When an O atom (bonded to 3 Co of the surface) of adsorbed atomic O on bare Co(0001) (coverage 1.19 per nm²) is calculated with RPBE ΔSCF on r2SCAN+rVV10 geometries, the O 1s BE (vs. EF, one-point calibration to experiment) is 529.53 eV. We ran HSE06 ΔSCF on r2SCAN+rVV10 geometries on an O atom (in C4H9O; bonded to C, and to Si of the surface) of reacted butanal (turned into C4H9O (with H from the slab, on Si)) on Si0.5Ge0.5(100)-2×1 with 1 ML of H (one on every dimer atom) (surface coverage 0.82 nm⁻²) (remark: one random arrangement of the alloy; other products may be lower) and found that its EB(O 1s) (adsorbate-free surface E_vac = 0, calibrated to one experimental line) is 536.13 eV. When an O atom (bonded to Ru) of intact adsorbed RuO4 on pristine W(110) (surface coverage 0.88 nm⁻²) is calculated with r2SCAN ΔSCF on r2SCAN+rVV10 geometries (remark: its lab check passed, but had no case like this; partly dissociated, with a bond stretched by over 18%; at best metastable, as a reacted form is lower; a charge-transfer final state, so the main line may lie higher), the O 1s BE (vs. EF, one-point calibration to experiment) is 530.01 eV. When an O atom (in O2; bonded to O, and to 2 Hf of the surface; O-O 1.40 Å, O-surface Hf 2.19 to 2.30 Å) of reacted O3 (split into O2 (on Hf) and O (on Hf and O)) on bare m-HfO2(001) surface (surface coverage 0.95 nm⁻²) is calculated with HSE06 ΔSCF on r2SCAN+rVV10 geometries (remark: its lab check passed, but had no case like this; the surface is metastable, as it has a lower form; other products may be lower; less sure, as electrons probably drifted into a level that the hole pulls down), the EB(O 1s) (adsorbate-free surface E_vac = 0, calibrated to one experimental line) is 538.34 eV and the O 1s binding energy shift relative to the substrate peak is 2.30 eV. When an O atom (in O4Ru; bonded to Ru, and to Si and Ti of the surface; one of 4 alike) of reacted RuO4 (split into O3Ru (on Si and Ti) and O (on Si and Ti)) on bare C54-TiSi2(001) (coverage 0.64 per nm²) is calculated with PBEsol ΔSCF on r2SCAN+rVV10 geometries (remark: its lab check passed, but had no case like this; the thin slab distorts; the surface is metastable, as it has a lower form; other products may be lower), the O 1s BE (vs. EF, one-point calibration to experiment) is 530.70 eV. We ran r2SCAN ΔSCF on r2SCAN+rVV10 geometries on a surface O atom (bonded to H and Si, and to Al of the adsorbate; donating an H bond to O; 0.1 Å above the adsorbate-free surface's top heavy atom) beside intact adsorbed AlEt3 on 4H-SiC(0001) with each outermost Si capped by one OH (surface coverage 1.02 nm⁻²) (remark: its lab check passed, but had no case like this; an idealized termination) and found that its EB(O 1s) (adsorbate-free surface E_vac = 0, calibrated to one experimental line) is 537.27 eV. When a surface O atom (bonded to 2 H and Zr; donating an H bond to S; 1.0 Å above the adsorbate-free surface's top heavy atom) beside reacted EtSH (split into C2H5S (on Zr) and H (on O)) on hydroxylated (-111) surface of monoclinic ZrO2 with 4.5 bridging OH groups per nm² (surface coverage 0.75 nm⁻²) is calculated with PBEsol ΔSCF on r2SCAN+rVV10 geometries (remark: its lab check passed, but had no case like this; other products may be lower), the EB(O 1s) (adsorbate-free surface E_vac = 0, calibrated to one experimental line) is 537.92 eV and the O 1s binding energy shift relative to the substrate peak is 3.09 eV. When a surface O atom (bonded to 3 Al; accepting an H bond from O; 2.9 Å below the adsorbate-free surface's top heavy atom) beside intact adsorbed Al(NMe2)3 on amorphous Al2O3 with 7.2 OH per nm² (coverage 0.90 per nm²) is calculated with PBEsol ΔSCF on r2SCAN+rVV10 geometries (remark: its lab check passed, but had no case like this; one small patch, and a learned potential made the glass; the surface is metastable, as it has a lower form; at best metastable, as a reacted form is lower; a bond of the surface opens), the EB(O 1s) (adsorbate-free surface E_vac = 0, calibrated to one experimental line) is 536.23 eV and the O 1s binding energy shift relative to the substrate peak is 0.18 eV.